First-principles data

Formula & Symmetry & Case & Functional & Remark & Result \\
\hline
Ge-terminated Si(001)-(2×1), clean apart from the reaction site, with Ge as the top atomic layer & - & reaction SnH2* → Sn* + H2(g) (elimination from an adsorbed fragment; the group's H leaves with one of its own H atoms) bridging the two atoms of one dimer (Ge and Ge), surface supercell of 2.36 nm² & r2SCAN+rVV10 & the surface rearranged as it relaxed & zero-point correction to the activation barrier (from the start of the path) -0.04 eV; zero-point correction to the reaction energy (to the separated products) -0.08 eV \\
van der Waals stack of two oppositely oriented HfSe2 monolayers in the AbC AcB arrangement & - & anion sites in capitals, lowest plane first, at a biaxial strain of -2% & DFT (LDA) & not checked against measurements; rough, as the gap is nearly or fully closed; a negative gap means that bands overlap & theoretical band gap -0.06 eV \\
the gas-phase dissociation Zn(OtBu) → Zn + OtBu & - & - & B2GP-PLYP-D3(BJ)//ωB97X-D3(BJ) & not checked against measurements & bond dissociation energy at 0 K 1.36 eV \\
the gas-phase dissociation c-C4H3F5 → C4H2F5 (SMILES FC1[CH]C(F)(F)C1(F)F) + H & - & parent molecule: 1,1,2,2,3-pentafluorocyclobutane & PBE0-D3(BJ)//ωB97X-D3(BJ) & not checked against measurements & bond dissociation energy at 0 K 4.23 eV \\
Mo((CH3)3CN)(N(CH3)2) adsorbed on Mo(110) & - & - & rev-vdW-DF2 & - & shortest bond from adsorbate Mo to surface Mo 2.40 Å; shortest bond from adsorbate N to surface Mo 2.14 Å; longest C-C bond length within the adsorbate 1.54 Å; Mo-C bond length within the adsorbate 2.66 Å; longest Mo-N bond length within the adsorbate 2.17 Å; longest C-N bond length within the adsorbate 1.52 Å \\
gas-phase dissociative electron attachment e⁻ + GeMe3(acac) → GeMe3 + acac⁻ & - & acac: acetylacetonato & B2GP-PLYP-D3(BJ)//ωB97X-D3(BJ) & not checked against measurements & thermochemical threshold energy at 0 K 0.68 eV \\
Pd adatom on free-standing 1H-MoS2 monolayer with a θ = 21.8° 5-7 tilt GB featuring Mo-Mo bonds & - & as adsorbed & r2SCAN+rVV10 & - & Bader charge of Pd -0.10 e; Hirshfeld moment of Pd 0.00 μB; net spin moment 0 μB; shortest Pd-S distance 2.30 Å; shortest Pd-Mo distance 2.62 Å \\
fluorinated bixbyite In2O3(111), with 3.4 bridging F per nm², after adsorbing 0.6 HF per nm² & - & reaction HF(g) → HF(surface, split or whole), 1.78 nm² cell & r2SCAN+rVV10 & not checked against measurements & mean reaction energy (from zero up to this coverage) -1.34 eV \\
adsorbate-free anatase TiO2(101) & - & etch step HCl(g) → Cl (on 1 Ti) + H (on 1 O) (HCl splitting its H-Cl bond, starting over Ti and O), cell area 1.16 nm² & ωB97M-V//r2SCAN+rVV10 & not checked against measurements & activation barrier (from the adsorbed state) 0.12 eV; transition-state energy (relative to the separated reactants) -0.41 eV; reverse barrier 0.62 eV \\
CoCp(CO)2 adsorbed on bare Cu(111) & - & molecular adsorption, coverage 1.14 nm⁻² & r2SCAN+rVV10 & - & shortest bond from adsorbate Co to surface Cu 2.69 Å; shortest bond from adsorbate C to surface Cu 2.00 Å; largest change in Co-C bond length on adsorption 0.112 Å; largest change in C-O bond length on adsorption 0.022 Å; largest change in C-C bond length on adsorption -0.018 Å \\
bare NiAl(110) following bromine adsorption, 4.3 × 10¹⁴ cm⁻² Br added & - & reaction HBr(g) → Br(surface) + 1/2 H2(g), cell area 0.92 nm² & r2SCAN+rVV10 & this method missed its lab check & mean reaction energy (from zero up to this coverage) -1.43 eV \\
uncharged aqueous species [Au(C2O4)(OH)(H2O)] & - & square planar, singlet, ligand bound by 2 carboxyl O; ligand, in any protonation state: oxalate & B3LYP-D4/C-PCM with no outer waters & - & highest harmonic wavenumber 3752 cm-1 \\
monoclinic ZrO2 & P21/c & Ge on Zr's site next to N on O's site, charge -1, on the O site with 4 Zr at 2.15 to 2.27 Å & DFT (r2SCAN) & such values missed their lab check & initial-state O 1s binding-energy shift from the perfect crystal (one atom 3.1 Å from the defect's centre) -0.14 eV; initial-state O 1s binding-energy shift from the perfect crystal (one atom 3.3 Å from the defect's centre) -0.16 eV; initial-state O 1s binding-energy shift from the perfect crystal (mean over 2 atoms 3.5 Å from the defect's centre) -0.17 eV; initial-state O 1s binding-energy shift from the perfect crystal (one atom 3.7 Å from the defect's centre) -0.14 eV \\
gaseous RuF⁻ & - & quintet, anion of: ruthenium monofluoride & B2GP-PLYP-D3(BJ)//ωB97X-D3(BJ) & the triplet is spin-contaminated, so the true gap may differ much & electronic energy of the triplet relative to the quintet 0.47 eV \\
amorphous In-Ga-Zn oxide (In:Ga:Zn = 3:1:1) & - & In atom (neighbours O at 2.12, 2.14, 2.15, 2.21, 2.22 and 2.35 Å; nearest metal Ga at 2.90 Å), defect-free, quenched sample 1 & r2SCAN ΔSCF & not checked against measurements; a learned potential made the glass & core-level In 3d binding-energy shift (relative to its element's mean in the defect-free film) 0.14 eV \\
cleavage of the Si-N bond in Si(NH2)2F-NHSiH3 (a Si3N4 model cluster) by aqueous F⁻ & - & 3 added explicit waters, c(etchant) = 1 mol/L, along the associative path & LC-ωPBE-D3(BJ)/SMD//B3LYP-D4 & this method missed its lab check & Gibbs energy of the reactant complex relative to the separated reactants (25 °C) 28.2 kJ/mol; Gibbs energy of the first transition state relative to the separated reactants (Si-O forms and H transfer, 25 °C) 74.5 kJ/mol; Gibbs energy of the first intermediate relative to the separated reactants (adduct, 25 °C) 54.7 kJ/mol; Gibbs energy of the second transition state relative to the separated reactants (2 H transfers, 25 °C) 61.4 kJ/mol; Gibbs energy of the second intermediate relative to the separated reactants (adduct, 25 °C) 0.4 kJ/mol; Gibbs energy of the third transition state relative to the separated reactants (Si-F forms, 25 °C) 70.6 kJ/mol \\
amorphous HfO2 surface bearing 6.7 OH groups per nm² & - & MoO2Cl2 adsorbed on a full inhibitor layer of acetylacetone (enol) (bound by Hacac + OH* → C5H7O2* + H2O; 3.3 per nm²), less one molecule per cell,, supercell area of 1.19 nm² & ωB97M-V//r2SCAN+rVV10 & not checked against measurements; includes a rearrangement of the surface; one patch of a glass that a learned potential made & molecular adsorption energy (negative if bound) -1.33 eV \\
SiH2Cl2 adsorbed on the TiSi2 (131) facet terminated by silicon and titanium (C54 structure, a axis shortest, c axis longest) & - & - & r2SCAN+rVV10//rev-vdW-DF2 & the same calculation in rev-vdW-DF2 missed its lab check; some starts fell apart, so it may be short-lived & adsorption energy (negative if bound) -1.66 eV; formation energy (against HCl(g), SiH4(g) and H2(g)) -3.33 eV \\
gas-phase dissociative electron attachment e⁻ + InMe2(OH2) → InMe2⁻ + H2O & - & - & r2SCAN-D4//ωB97X-D3(BJ) & not checked against measurements & thermochemical threshold energy at 0 K -0.84 eV \\
a-InGaO (In:Ga = 2:1) & - & O atom (bonded to 4 In and 1 Ga; 3.07 Å from the defect) at an O vacancy (charge 0; the missing O was bonded to 4 In; nearest metals In at 1.9 Å, In at 2.1 Å, In at 2.2 Å, In at 2.6 Å and In at 3.6 Å) & LAK on r2SCAN geometries & such values missed their lab check; a learned potential made the glass; it may ionize in a larger cell & quadrupole coupling C_Q of ¹⁷O 0.81 MHz \\
reaction Ru(dmpd)2* → Ru(CH3C(CH)CHC(CH2)CH3)(dmpd)* + H* on Ru(10-15) & - & dmpd: 2,4-dimethylpentadienyl & rev-vdW-DF2 & this method missed its lab check & activation barrier from the adsorbed reactant 0.03 eV; energy of the transition state relative to the gas-phase reactant -4.65 eV \\
an isolated pair of neutral Cl and Lu atoms & - & lowest electronic state found & scalar-relativistic r2SCAN & - & highest occupied orbital energy (0.3 Å apart) -5.06 eV; highest occupied orbital energy (0.35 Å apart) -4.86 eV; highest occupied orbital energy (0.4 Å apart) -4.05 eV; highest occupied orbital energy (0.45 Å apart) -3.45 eV; highest occupied orbital energy (0.5 Å apart) -3.81 eV; highest occupied orbital energy (0.6 Å apart) -4.74 eV \\
the reaction Al(N(CH3)2)Br* → Al(N(CH3)2)* + Br* on Al-terminated Al3Ta(110) & - & - & harmonic transition-state theory on optB88-vdW//rev-vdW-DF2 & the same calculation in rev-vdW-DF2 missed its lab check on barriers & log10 of the forward rate constant in s⁻¹ (200 °C) 5.6; log10 of the forward rate constant in s⁻¹ (300 °C) 6.9; log10 of the forward rate constant in s⁻¹ (400 °C) 7.7; log10 of the backward rate constant in s⁻¹ (300 °C, per site at unit coverages) 12.9 \\
O replacing B next to a vacant N site in a free-standing h-BN monolayer & - & - & r2SCAN+rVV10 & - & most stable charge with Fermi level in mid gap 0.00 e \\
wurtzite AlN containing 25 at.% lutetium relative to total cations & - & fully relaxed, one Al36Lu12N48 SQS, uniform switching through the layered hexagonal (P6_3/mmc) structure & DFT-PBEsol & the same calculation in r2SCAN+rVV10 missed its lab check; real films switch at far lower fields & intrinsic coercive field from the path's steepest slope (forward) 19.4 MV/cm; intrinsic coercive field from the path's steepest slope (backward) 18.1 MV/cm \\
amorphous Ta2O5 surface bearing 4.7 OH groups per nm² & - & dicarbonyl(cyclopentadienyl)(ethyl)ruthenium adsorbed, supercell area of 1.27 nm² & r2SCAN+rVV10 & one patch of a glass that a learned potential made; the slab has a lower form & shortest distance from the molecule's O to the surface's H 2.04 Å; net Bader charge of the adsorbed molecule 0.03 e \\
gaseous Nb(NtBu)H(NEt2)2 & - & - & PBE0-D3(BJ) & - & dipole moment 2.55 D; HOMO energy -6.25 eV; theoretical HOMO-LUMO gap 5.73 eV; zero-point energy 1077.9 kJ/mol; standard entropy at 298 K 657 J/(mol K); harmonic wavenumber of the strongest infrared band 1315 cm-1 \\
wurtzite GaN with Y on 33.3% of the cation sites & - & (0001) film at -3% biaxial strain, one quasi-random Ga32Y16N48 cell, single domain & r2SCAN+rVV10 & this method missed its lab check & piezoelectric constant d33,f of a clamped film (along its normal) 3.76 pm/V \\
amorphous InGaZnO4 of low density (5.53 g/cm³) & - & O atom (bonded to 4 In; 3.18 Å from the defect) at an O vacancy holding two H (charge +2; as one H on metal and a hydroxyl; the missing O was bonded to 2 In and 2 Zn; nearest metals In at 1.9 Å, In at 2.1 Å, Zn at 2.4 Å, Zn at 3.1 Å and Ga at 3.6 Å) & DFT (r2SCAN) & not checked against measurements; a learned potential made the glass; without the cell's charged background, about 0.2 eV higher per unit of positive charge; with the core hole its sign may differ & initial-state O 1s binding-energy shift (relative to its element's mean in the defect-free film) -0.15 eV; initial-state O 1s binding-energy shift (relative to the same atom without the defect) 0.30 eV \\
otherwise clean Si(001)-2×1 & - & band of the antisymmetric Si-H stretch of SiH2 bonded to Ge and Si (one mode per cell) at the reacting site before the step SiH2* → SiH* + H* (bridging neighbouring atoms of two dimers in one row (Si and Ge)), 2.4 nm² cell & r2SCAN+rVV10 & not checked against measurements; this method's intensities are noisy on Si and Ge, and weak ones by twofold or more & infrared intensity (per cell, field normal to the surface) 40 km/mol \\
Ni replacing one Rh atom at a depth of 0.8 Å in Si-terminated RhSi(011) (MnP structure) & - & shortest axis b, longest axis c & rev-vdW-DF2 & this method missed its lab check on pure metals & substitution energy (Ni taken from ferromagnetic solid Ni, Rh returned to solid Rh) 0.49 eV; segregation energy (from the like site 3.3 Å deep, negative if this site is favored) -0.10 eV \\
bare W(110) slab & - & reaction HfCp(NMe2)3 → Hf(C5H5)(NMe2)2* + NMe2* (HfCp(NMe2)3 = (cyclopentadienyl)tris(dimethylamido)hafnium) at a full inhibitor layer of HCOOH (bound by HCOOH → CHO2* + ½ H2; 7.4 per nm²), less one molecule per cell,, lateral cell area 1.48 nm², under 10 Pa of gas & transition-state theory on optB88-vdW//r2SCAN+rVV10 & not checked against measurements; from a constrained structure, not a true saddle; the inhibitors move aside, over an unknown barrier; with estimated vibrations & log10 of the rate constant of the reaction from the adsorbed state in s⁻¹ (250 °C) -28.0 \\